Calculated properties

crystal	symmetry	method	remark	result
CoFe₂Ni	F222	optB86b-vdW	-	near-Fermi-level density of states (DOS, window half-width ≈ 0.4 eV) 1.115 states/eV per atom; electron spin polarization in an energy window around EF -27.34 %; highest spin magnetic moment among all atomic sites 2.512 μB
InAlGa2P2Bi2	Amm2	WC	-	near-Fermi-level density of states (DOS, window half-width ≈ 0.4 eV) 0.111 states/eV per atom
Nb₂Pd₃Zn₆Zr	Imm2	hybrid DFT (HSE06)	-	near-Fermi-level density of states (DOS, window half-width ≈ 0.4 eV) 0.287 states/eV per atom
rock-salt PSn	Fm3̄m	DFT (PBEsol)	doubtful	near-Fermi-level density of states (DOS, window half-width ≈ 0.4 eV) 0.334 states/eV per atom
Pt9Al2Ga	P-3m1	hybrid DFT (HSE06)	-	near-Fermi-level density of states (DOS, window half-width ≈ 0.4 eV) 0.478 states/eV per atom
Cd₄OTe₃	P4̄3m	vdW-DF-cx	-	near-Fermi-level density of states (DOS, window half-width ≈ 0.4 eV) 0.347 states/eV per atom
Al₃CoCu₂	C2/m	HSEsol	-	near-Fermi-level density of states (DOS, window half-width ≈ 0.4 eV) 0.266 states/eV per atom
AuCaY₂Zn₂	I4mm	r2SCAN+D3(BJ)-ATM	-	near-Fermi-level density of states (DOS, window half-width ≈ 0.4 eV) 0.618 states/eV per atom